Calculated properties

Crystal; Symmetry; Theory; Volume [Å³/atom]
barium zinc sulfide BaZn2S3; Pbcn; r2SCAN; 24.6